Calculated properties

We ran r²SCAN+rVV10 on orthorhombic MgIn2S4 [Imma] and found that its bulk modulus is 77 GPa.